First-principles data

GFN1-xTB (tight binding) gives a 2D sheet of molybdenum sulfide MoS₂ (remark: without LO-TO splitting) a highest zone-center phonon of 410 cm⁻¹. PBE+D3(BJ) predicts that the hafnium platinum sulfide HfPtS₄ (space group P2/m) (+2% biaxial strain in the (100) plane, other dimensions held) has a lowest optical phonon at the zone centre (negative if imaginary) of -73.12 cm⁻¹.